With r²SCAN, we obtain for substitutional Ni (NiAu) in face-centered cubic gold (remark: the same calculation in PBEsol missed its lab check) a relaxation volume of -6.4 Å³, a slope of the formation energy with tensile biaxial strain in the (111) plane of 33 meV/% and a slope of the formation energy with tensile strain under uniaxial stress along [100] of 4 meV/%.
With dielectric-dependent r2SCAN hybrid on r2SCAN geometries, we obtain for the Frank partial bounding an extrinsic stacking fault in silicon (Fd3̄m, no. 227) (Burgers vector 1/3⟨111⟩, line along ⟨110⟩, fault plane (111), core structure: 5/7 ring, with every atom fourfold, dipole array with cores 19 Å apart) (remark: not checked against measurements) a line energy (core, elastic and stacking fault parts) of 1.117 eV/Å.
Calculations on the reaction [C6H13S]* + MoCl5 → Cl* + [C6H13S]MoCl4 at a full inhibitor layer of hexanethiol (bound by HexSH → C6H13S* + ½ H2; 5.6 per nm²) on bare TiN(100) surface (A = 1.78 nm², P = 10 Pa) with transition-state theory on optB88-vdW//r2SCAN+rVV10 (remark: not checked against measurements; a higher saddle may lie on the way; from a constrained structure, not a true saddle; the adsorbed precursor is ionized, so this holds only at about one per cell; with estimated vibrations) yield a Arrhenius activation energy of the reaction from the adsorbed state (400 °C) of 2.74 eV and a log10 of the rate constant of the reaction from the adsorbed state in s⁻¹ (400 °C) of -9.2.
Calculations on the gas-phase reaction BMe2(NCO) → BMe2 + NCO with PBE0-D3(BJ) yield a B-N distance to the leaving ligand in the reactant of 1.431 Å, a total Wiberg-Mayer bond order to the leaving ligand of 1.09, a relaxed force constant of the bond that breaks of 458 N/m, a Bader charge on the leaving ligand in the reactant of -0.81 e and an electronic dissociation energy to unrelaxed fragments of 584 kJ/mol.
Calculations on wurtzite AlN doped with Ge (12.5% of cation sites), charge-compensated by cation vacancies (4.17% of cation sites) (zero pressure, single Al₄₀Ge₆N₄₈ SQS realization, uniform (no nucleation or domain walls) switching through the layered hexagonal structure) with GGA-PBEsol (remark: the same calculation in r2SCAN+rVV10 missed its lab check; real films switch at far lower fields) yield an intrinsic coercive field from the path's steepest slope (forward) of 26.6 MV/cm and an intrinsic coercive field from the path's steepest slope (backward) of 25.0 MV/cm.
Calculations on Sc-doped, O-deficient Pca2_1 ZrO₂ with Sc on 6.25% of cation sites and O vacancies on 1.56% (charge-compensating) plus 1.56% (uncompensated) of the O sites (mechanically free, single SQS configuration Zr₃₀Sc₂O₆₂, uniform polarization flip, spacer layers turn polar and polar layers turn into spacers) with LDA (remark: not checked against measurements) yield a switching barrier of 30.2 meV per formula unit, an energy of the reversed state relative to the start, with the dopants left in place of 8.8 meV per formula unit and a spontaneous polarization (half the charge switched along c) of 55.6 μC/cm².
With B2GP-PLYP-D3(BJ)//ωB97X-D3(BJ), we obtain for the gas-phase dissociative electron attachment e⁻ + AlMeCl → AlMe + Cl⁻ (remark: not checked against measurements) a thermochemical threshold energy at 0 K of 0.11 eV.
With optB88-vdW//r2SCAN+rVV10, we obtain for MoCl5 adsorbed on a full inhibitor layer of butyl(dimethylamino)dimethylsilane (bound by SiMe2(nBu)(NMe2) + H* → SiC6H15* + C2H7N; 2.7 per nm²) on amorphous Al₂O₃ film surface with an areal OH density of 7.2/nm² (1.11 nm² supercell) (remark: not checked against measurements; one patch of a glass that a learned potential made; the slab has a lower form) a molecular adsorption energy (negative if bound) of -0.83 eV.
With r2SCAN+rVV10, we obtain for a surface O atom (bonded to 2 Si; 2.5 Å below the surface's top heavy atom; one of 16 alike) of SiO₂(101) (α-cristobalite, 4.9 F nm⁻²) a shortest bond length O-Si of 1.61 Å and a longest bond length O-Si of 1.62 Å.
With LAK on r2SCAN geometries, we obtain for an O atom (bonded to 2 In and 1 Ga; 3.44 Å from the defect) at an O vacancy (charge +2; the missing O was bonded to 2 Ga and 1 Zn; nearest metals Ga at 1.6 Å, Zn at 1.9 Å, Zn at 2.5 Å, Ga at 2.8 Å and Zn at 3.1 Å) in amorphous InGaZnO4 (remark: such values missed their lab check; a learned potential made the glass; includes a lasting rearrangement of the glass; the sign means little, as η is near 1) a quadrupole coupling C_Q of ¹⁷O of 3.45 MHz.
Calculations on the Al-S pair (Al on Cu's site and S on Cu's site) in Cu (Fm-3m) (108-site supercell, 3.72 Å apart, on lattice sites 3.57 Å apart, sharing 4 host neighbours) with PBEsol on rescaled r2SCAN geometries (remark: the same calculation in r2SCAN missed its lab check on indium's pairs in Cu and Ag) yield a binding energy (positive if they attract) of -0.024 eV.
With HSE06 on r2SCAN+rVV10 geometries, we obtain for polar orthorhombic (Pca21) HfO₂ with Ca on 3.12% of the cation sites and compensating vacancies on 1.56% of the O sites (biaxially strained (+1%) (111) film, single Hf₃₁CaO₆₃ SQS, coherent polarization reversal, O-crossing path through Pbcm (cation planes traversed)) a theoretical band gap (at the transition state) of 5.05 eV.
Calculations on a Cl atom (in ClSi; bonded to Si) of the adsorbed product of the step SiH2Cl2 → SiH2Cl* + Cl* on bare W(110) (coverage 0.88 per nm²) with r2SCAN+rVV10 (remark: the product may have lower forms) yield a bond length Cl-Si of 2.05 Å and a height above the adsorbate-free surface's top heavy atom of 3.9 Å.
With r²SCAN, we obtain for a Ga atom (bonded to 4 O; 3.80 Å from the defect) at an O vacancy holding two H (charge +2; as one H on metal and a hydroxyl; the missing O was bonded to 1 In, 2 Ga and 1 Zn; nearest metals Zn at 1.8 Å, In at 2.0 Å, Ga at 2.4 Å, Ga at 2.8 Å and Ga at 3.2 Å) in amorphous oxide with a metal composition of In:Ga:Zn = 1:2:1 (remark: not checked against measurements; a learned potential made the glass; includes a lasting rearrangement of the glass; without the cell's charged background, about 0.2 eV higher per unit of positive charge; with the core hole its sign may differ) an initial-state Ga 1s binding-energy shift (relative to its element's mean in the defect-free film) of 0.17 eV and an initial-state Ga 1s binding-energy shift (relative to the same atom without the defect) of 0.07 eV.
Calculations on HBr adsorbed on bare β-Ga2O3(010) (coverage 0.73 per nm², reacted: split into Br (on Ga) and H (on O), 1 Br-H bond opened) with RPBE-D3//r2SCAN+rVV10 (remark: not checked against measurements; the surface is metastable, as it has a lower form; other products may be lower) yield a reactive adsorption energy from the gas (negative if exothermic) of -2.45 eV.
Calculations on the loss of one H atom from adsorbed SiH₃Br to the Mo(110) surface, leaving SiH₂Br* and H* with r2SCAN+rVV10//rev-vdW-DF2 (remark: the same calculation in rev-vdW-DF2 missed its lab check; it probably has a faster way to split; no saddle was found on the path) yield an energy of the proposed path's top above the adsorbed reactant of 0.00 eV and an energy of the proposed path's top relative to the gas-phase reactant of -2.87 eV.
With scalar-relativistic CCSD(T), we obtain for an isolated system of one neutral technetium atom and one neutral mercury atom (ΔE = E_pair − ΣE_atom, lowest electronic state identified) (remark: not checked against measurements) an interaction energy (1.5 Å apart) of 35.92 eV, an interaction energy (1.6 Å apart) of 24.88 eV, an interaction energy (1.8 Å apart) of 11.52 eV, an interaction energy (2 Å apart) of 5.196 eV, an interaction energy (2.2 Å apart) of 2.153 eV and an interaction energy (2.4 Å apart) of 0.851 eV.
Calculations on an F atom (bonded to C) of intact adsorbed CF on clean Ru(0001) surface (surface coverage 0.99 nm⁻²) with r2SCAN ΔSCF on r2SCAN+rVV10 geometries (remark: its lab check passed, but had no case like this) yield a core-level F 1s binding energy (from the Fermi level, calibrated to one measured line) of 685.41 eV.
With r2SCAN+rVV10//rev-vdW-DF2, we obtain for AlHCl2 adsorbed on Rh(111) (remark: the same calculation in rev-vdW-DF2 missed its lab check; the slab's lower magnetic state isn't used) an adsorption energy (negative if bound) of -3.32 eV and a formation energy (against Al(s), HCl(g) and H2(g)) of -5.00 eV.
Calculations on a vanadium dopant on a Zr site in t-zirconia with r2SCAN with HSE06 band edges (remark: a further charge may be stable; this method missed its lab check) yield a highest stable charge of 1 e and a lowest stable charge of -2 e.
Calculations on LuNiGe (Pnma) (r2SCAN structure, axes b < a < c) with LAK yield a product ρλ of resistivity and mean free path (constant mean free path, along a) of 19.0 ×10⁻¹⁶ Ω m², a product ρλ of resistivity and mean free path (constant mean free path, along b) of 10.6 ×10⁻¹⁶ Ω m², a product ρλ of resistivity and mean free path (constant mean free path, along c) of 25.9 ×10⁻¹⁶ Ω m² and a product ρλ of resistivity and mean free path (constant mean free path, from the conductivity's mean over directions) of 16.2 ×10⁻¹⁶ Ω m².
With r2SCAN-D4//ωB97X-D3(BJ), we obtain for the gas-phase electron-impact dissociative ionization e + SeO₂Cl₂ → SeOCl₂⁺ + O + 2e (remark: not checked against measurements) a thermochemical threshold energy at 0 K of 13.06 eV.
Calculations on the Σ5 (210)[001] symmetric tilt CSL boundary in L1₂ Al₃Sc with Al substituted by Cu (X_Al substitutional at the GB, distance to GB plane 1.3 Å, one X atom per 1.12 nm²) with r²SCAN (remark: not checked against measurements) yield a segregation energy from a substitutional site in bulk Al3Sc (negative if bound) of -0.54 eV.
With ωB97X-D3(BJ), we obtain for gaseous LaI3 (name: lanthanum triiodide) a Hirshfeld charge on the La atom of 0.74 e and a Hirshfeld charge on each I atom of -0.25 e.
With harmonic transition-state theory on rev-vdW-DF2, we obtain for the reaction RhF6* + AlCl2* → RhF5* + AlCl2F* on Al/Rh-terminated RhAl(110) (remark: this method missed its lab check on barriers; only an estimate, as no saddle converged) a log10 of the backward rate constant in s⁻¹ (300 °C, per site at unit coverages) of -21.8.
Calculations on the etch step *Ga + *OH + HCl(g) + H2O(g) → *Ga-Cl + H2O(g) + H2O(g) (HCl turning OH into H2O, with H2O as the proton's relay) on GaN(101̄0) passivated with a single OH on every outermost Ga and a single H on every outermost N (0.99 nm² surface cell) with rev-vdW-DF2//r2SCAN+rVV10 (remark: not checked against measurements) yield a co-adsorption energy of both molecules before reaction (negative if bound) of -1.01 eV, a reaction energy (from the separated reactants to the separated products) of -0.54 eV, a reaction energy (from the separated reactants to the adsorbed products, before desorption) of -1.35 eV and a desorption energy of both gaseous products of 0.80 eV.
With scalar-relativistic r2SCAN, we obtain for an isolated system of one neutral nitrogen atom and one neutral technetium atom (lowest state identified, spin-unrestricted SCF) an expectation value of S² (1 Å apart) of 2.00, an expectation value of S² (1.1 Å apart) of 2.00, an expectation value of S² (1.2 Å apart) of 2.00, an expectation value of S² (1.3 Å apart) of 2.01 and an expectation value of S² (1.4 Å apart) of 2.01.
With GGA-PBEsol, we obtain for polar orthorhombic (Pca21) ZrO₂ with Zn on 3.12% of the cation sites and compensating vacancies on 1.56% of the O sites ((001) film, in-plane biaxial strain -2%, a single quasi-random Zr₃₁ZnO₆₃ configuration) (remark: not checked against measurements) a mean static permittivity (at fixed strain) of 25.7, a static permittivity normal to the film (at fixed strain) of 29.8, a mean optical permittivity of 5.48, a static permittivity along the long axis a (at fixed strain) of 21.2, a static permittivity along b (at fixed strain) of 25.9 and a static permittivity along the polar axis c (at fixed strain) of 29.8.
Calculations on the hafnium tungsten silicide HfWSi (Pnma, no. 62) (geometry optimized at the r²SCAN level, axis convention b < a < c) with PBEsol + Boltzmann transport with a constant mean free path (remark: not checked against measurements) yield a transverse orbital magnetoresistance Δρ/ρ (averaged over three axes, with field times mean free path at 100 T nm) of 3.2 %, a transverse orbital magnetoresistance Δρ/ρ (averaged over three axes, with field times mean free path at 1000 T nm) of 76 %, a longitudinal orbital magnetoresistance Δρ/ρ (averaged over three axes, with field times mean free path at 100 T nm) of 1.5 % and a longitudinal orbital magnetoresistance Δρ/ρ (averaged over three axes, with field times mean free path at 1000 T nm) of 28 %.
With r²SCAN, we obtain for a vacancy–H defect pair (Vac_O–Hᵢ) in rutile (titanium dioxide) (charge +1, C2v symmetry, local vibrational mode: the highest of 2) (remark: the perfect host has unstable modes in r2SCAN; the H fills the vacancy) a share of the mode's kinetic energy (on the defect's H) of 0.92 and an angle of the motion from the c axis (for the defect's H) of 90 degrees.
With ωB97M-V/SMD//B3LYP-D4, we obtain for the third intermediate in the aqueous cleavage of the Si-N bond of SiF3-NH2 (a cluster model of silicon nitride) by water (3 further explicit waters, in pure water, associative path; at this point: adduct) a Si-N Wiberg bond order (bond to the leaving group) of 0.44, an intrinsic atomic orbital charge on the central Si of 2.02 e, an intrinsic atomic orbital charge on the leaving N of -0.78 e and a Si-O Wiberg bond order (new bond) of 0.75.
Calculations on the antipolar Pbca phase of Hf₀.₅Zr₀.₅O₂ with 6.25% of the cations replaced by Al, another 3.12% by Si and 1.56% of the O atoms removed for charge compensation (cell and ions relaxed to zero stress, single Zr₁₅Hf₁₄Al₂SiO₆₃ SQS cell) with r2SCAN+rVV10 (remark: not checked against measurements; the polar phase is strongly distorted) yield an energy relative to the polar Pca21 phase of 9.2 meV per formula unit.